Computed values

[WC] CaO6PbTiZr (space group Pm): enthalpy of formation = -2.8 eV per atom
[DFT-PBE] BaSSe (space group Cc) (remark: doubtful): mean electronic dielectric constant ε_∞ = 6.000, polarization-averaged long-wavelength refractive index = 2.450
[SevenNet-0+D3(BJ) (machine-learned potential)] HfO4Sn (space group Cmmm): enthalpy of formation = -2.7 eV per atom
[RPBE] PdNiSi2 (space group Pmn21), (010) surface, 16.1 Å film (remark: doubtful: it includes the strain energy of another functional's geometry): surface energy per unit area = 1.4 J/m²